Simulation summary

ZnF2(110) surface, reaction Zn(N2H4)2* + 2 F* → Zn vacancy + ZnF2(N2H4)2(g) at a top Zn atom (originally bonded to 5 F), 1.65 nm² cell; rev-vdW-DF2//r2SCAN+rVV10 (remark: not checked against measurements; a state may be metastable); energy change on desorption of the etch product: 4.00 eV